Calculated properties

| Compound | Space group | Theory | Result |
|---|---|---|---|
| Nb2ReZn | P4/mmm | DFT-r2SCAN | average volume per atom 16.1 Å3/atom |
| ordered In0.25Ga0.5Al0.25Sb0.5As0.5 | Cm | DFT-r2SCAN | heat of formation -0.33 eV per atom |